DFT results

Crystal	Case	Functional	Remark	Result
α-cristobalite SiO2(101) with 4.9 single silanols per nm²	etch step (*O)3Si(CH3) + HF(g) + H2O(g) → (*O)2SiF(CH3) + *OH + H2O(g) (HF breaking the Si-O back bond, with H2O as the proton's relay), 1.63 nm² cell	HSE06-D3(BJ)//r²SCAN+rVV10	r2SCAN+rVV10 missed its lab check on barriers	forward barrier from the adsorbed state 1.70 eV; barrier height relative to the separated reactants 0.37 eV; backward barrier from a reaction intermediate 0.09 eV
otherwise H-terminated 4H-SiC(000-1)	reaction H(g) + SiH3* → SiH2* + H2(g) (abstraction by a radical) at a surface C atom, a neighbouring C bears H, 0.98 nm² cell	HSE06-D3(BJ)//r²SCAN+rVV10	r2SCAN+rVV10 missed its lab check on barriers; the saddle may be that of another motion	forward barrier from the adsorbed state 0.02 eV; E<sub>TS</sub> relative to the separated reactants -0.03 eV; ΔE‡_rev (adsorbed products → TS) 0.65 eV; overall energy barrier including desorption (largest rise from any state to a subsequent one) 0.08 eV
(0001) face of β-Si<sub>3</sub>N<sub>4</sub> bearing 6.0 NH<sub>2</sub> and 6.0 NH per 100 Å²	reaction N-SiH2(NEt2)* + N → N-SiH2(NEtCHMe)* + NH (hydrogen abstraction by a radical; following N-H* + SiH2(NEt2)2 → N-SiH2(NEt2)* + HNEt2; the grafted Si is bonded to one NH of the surface), 1.50 nm² cell	r²SCAN+rVV10	not checked against measurements	forward barrier from the adsorbed state 0.38 eV; E<sub>TS</sub> relative to the separated reactants 0.36 eV; ΔE‡_rev (adsorbed products → TS) 0.21 eV; overall energy barrier including desorption (largest rise from any state to a subsequent one) 0.38 eV
Cl-covered Ge(110)	reaction H2(g) + Cl* → H* + HCl(g) (exchange with a surface group; the two bonds swap partners) at a surface Ge atom, 1.36 nm² cell	RPBE//r²SCAN+rVV10	not checked against measurements; a higher saddle may lie on the way; includes the strain of a crowded layer	E<sub>a</sub> (relative to the adsorbed state) 1.77 eV; transition state energy with respect to the isolated reactants 1.74 eV; ΔE‡_rev (adsorbed products) 1.92 eV
hydroxylated m-ZrO<sub>2</sub>(-111) with 4.5 × 10¹⁴ bridging OH/cm²	reaction O-H* + Hf(OtBu)4 → O-Hf(OtBu)3* + tBuOH (Hf(OtBu)4 = tetrakis(tert-butoxo)hafnium), 1.33 nm² cell	HSE06-D3(BJ)//r²SCAN+rVV10	r2SCAN+rVV10 missed its lab check on barriers; includes a rearrangement of the surface	activation energy E<sub>a</sub> referenced to the adsorbed state 0.52 eV
clean silicon (001) 2×1 surface with one tin atom just beneath the site	reaction PH3(g) → PH2* + H* (dissociative adsorption) at the two atoms of one dimer (bare Si and bare Si), 2.36 nm² cell	rev-vdW-DF2//r²SCAN+rVV10	r2SCAN+rVV10 missed its lab check on barriers; the adsorbed state is at another site	E<sub>a</sub> (relative to the adsorbed state) 0.75 eV
unpassivated, adsorbate-free Si(001) surface, 2×1	reaction Sb (adatom) + Si (top layer) → Sb (top layer) + Si (adatom) (an adatom's exchange into the top layer), 2.36 nm² cell	HSE06-D3(BJ)//r²SCAN+rVV10	not checked against measurements; a bare dimer is flat rather than buckled in some state; its electronic state is in doubt; other bonds change too	activation energy E<sub>a</sub> 1.78 eV; E<sub>a</sub>,rev 1.61 eV
amorphous TiO<sub>2</sub> with 4.1 OH per 100 Å² of surface	reaction O-H* + Si(nPr)(OMe)3 → O-Si(nPr)(OMe)2* + MeOH (Si(nPr)(OMe)3 = trimethoxy(propyl)silane), 1.46 nm² cell	ωB97M-V//r²SCAN+rVV10	r2SCAN+rVV10 missed its lab check on barriers; one patch of a glass that a learned potential made; the saddle covers only part of the step; the saddle may be that of another motion	activation energy E<sub>a</sub> referenced to the adsorbed state 0.53 eV; TS energy relative to separated reactants -0.89 eV